Simulation summary

- NaLiNb2Se6 (space group No. 155), at 6 GPa: PW91 (remark: doubtful) density of states within about 0.2 eV of the Fermi energy 0.186 states/eV per atom
- Sc7V (space group P-6m2): PET-OMat-S (machine-learned potential) (remark: without LO-TO splitting) highest optical phonon frequency at Γ 237 cm^-1
- Mg2GeSiO6 (space group No. 9), -2.4% biaxial strain in the (010) plane: GGA-PBEsol length of lattice vector a 9.286 angstrom, cell length b 9.097 angstrom, unit-cell parameter c 4.965 angstrom, mass per unit volume 3.971 g/cc, average nearest-neighbor distance ⟨d_NN⟩ 1.743 angstrom, shortest Mg–neighbor distance in the first coordination shell 1.979 angstrom
- In4TeSe2S (space group No. 42), -4.5% biaxial strain in the (001) plane: LDA volume per atom 24.7 Å^3/atom
- CuCrHfSe4 (space group No. 10): SCAN maximum spin magnetic moment on a single atom 3.044 μB
- ordered W0.5Mo0.5Te2 (space group No. 187): GGA-PBE electron effective mass 0.49 mₑ
- AlGaNAs (space group No. 6): PET-OMAD-S (machine-learned potential) volume per atom 17.6 Å^3/atom
- CuPdNiZn (space group No. 216): PET-OMat-S (machine-learned potential) volume per atom 12.9 Å^3/atom
- hcp Zn (space group No. 194), at 5 GPa: GGA-PBEsol density of states within about 0.2 eV of the Fermi energy 0.189 states/eV per atom
- RuNiCu (space group No. 42): AM05 (remark: doubtful: it includes the strain energy of another functional's geometry) ΔH_f 0.33 eV atom⁻¹
- K2Fe4O7 (space group No. 162): PBE+U ΔH_f -1.77 eV atom⁻¹
- ordered WSe1.25Te0.75 (space group No. 156): LDA (remark: doubtful: it includes the strain energy of another functional's geometry) ΔH_f -0.39 eV atom⁻¹
- Pb4HgSnTe6 (space group No. 164): MACE-MPA-0 (machine-learned potential) volume per atom 33.9 Å^3/atom
- ScInAl2O6 (space group No. 164): revPBE reciprocal of the direction-averaged inverse hole effective mass 1.637 mₑ
- La2NiLiSb4 (space group No. 115): GGA-PBE density of states within about 0.2 eV of the Fermi energy 0.418 states/eV per atom
- GaAl3N4 (space group Cm), +0.5% biaxial strain in the (001) plane: r²SCAN reciprocal of the direction-averaged inverse hole effective mass 0.713 mₑ